First-principles data

## MoSr3LiO6 (space group C2/c)
r2SCAN+U shifted to the HSE06 gap results
calculated absorption onset energy minus bandgap: 0.27 eV
absorption threshold for vertical transitions at α = 10 μm⁻¹: 3.91 eV
direct-transition absorption coefficient α(589 nm): 9.1 per μm
ideal solar cell efficiency for a 0.5 μm thick absorber with direct absorption only: 14.6 %

## EuCeLiSe3 (space group Cmcm)
r2SCAN+rVV10 shifted to the HSE06 gap results
calculated absorption onset energy minus bandgap: 0.01 eV
absorption threshold for vertical transitions at α = 10 μm⁻¹: 1.51 eV
direct-transition absorption coefficient α(589 nm): 17 per μm
ideal solar cell efficiency for a 0.5 μm thick absorber with direct absorption only: 32.1 %

## TmTbCF2 (space group P3m1)
r2SCAN shifted to the HSE06 gap results
remark: 4f levels left out
calculated absorption onset energy minus bandgap: 0.19 eV
absorption threshold for vertical transitions at α = 10 μm⁻¹: 2.27 eV
direct-transition absorption coefficient α(589 nm): 0.00 per μm
ideal solar cell efficiency for a 0.5 μm thick absorber with direct absorption only: 17.8 %

## Ag5CaF8 (space group I-4)
r2SCAN shifted to the HSE06 gap results
calculated absorption onset energy minus bandgap: 0.09 eV
absorption threshold for vertical transitions at α = 10 μm⁻¹: 1.76 eV
direct-transition absorption coefficient α(589 nm): 22 per μm
ideal solar cell efficiency for a 0.5 μm thick absorber with direct absorption only: 25.2 %

## Y2LiRbSe4 (space group Cmcm)
r2SCAN+rVV10 shifted to the HSE06 gap results
calculated absorption onset energy minus bandgap: 0.44 eV
absorption threshold for vertical transitions at α = 10 μm⁻¹: 3.55 eV
direct-transition absorption coefficient α(589 nm): 0.00 per μm
ideal solar cell efficiency for a 0.5 μm thick absorber with direct absorption only: 6.3 %

## Cu2TlTeCl8 (space group P-1)
r2SCAN+rVV10 shifted to the HSE06 gap results
calculated absorption onset energy minus bandgap: 0.05 eV
absorption threshold for vertical transitions at α = 10 μm⁻¹: 0.77 eV
direct-transition absorption coefficient α(589 nm): 1.2 per μm
ideal solar cell efficiency for a 0.5 μm thick absorber with direct absorption only: 16.5 %

## Mn4O7 (space group P-1)
r2SCAN+U shifted to the HSE06 gap results
calculated absorption onset energy minus bandgap: 0.07 eV
absorption threshold for vertical transitions at α = 10 μm⁻¹: 1.40 eV
direct-transition absorption coefficient α(589 nm): 33 per μm
ideal solar cell efficiency for a 0.5 μm thick absorber with direct absorption only: 30.7 %

## SnBaAs2 (space group I-42d)
r2SCAN+rVV10 shifted to the HSE06 gap results
calculated absorption onset energy minus bandgap: 0.29 eV
absorption threshold for vertical transitions at α = 10 μm⁻¹: 2.12 eV
direct-transition absorption coefficient α(589 nm): 9.7 per μm
ideal solar cell efficiency for a 0.5 μm thick absorber with direct absorption only: 22.9 %